DFT results

Within r²SCAN+rVV10, (Y,Ti):HfO$_{2}$, tetragonal P42/nmc, 6.25% Y plus 3.12% Ti cation-site substitution with compensating vacancies on 1.56% of O sites (relaxed lattice parameters and positions (zero stress), one Hf$_{29}$Y$_{2}$TiO$_{63}$ SQS, no configurational averaging) (remark: this method missed its lab check) is found to have an average low-frequency dielectric constant at constant strain of 38.4, a lowest principal low-frequency permittivity at constant strain, electronic plus ionic of 20.6, an intermediate principal static dielectric constant (strain-clamped) of 45.5 and a largest principal static dielectric constant at fixed strain of 49.0.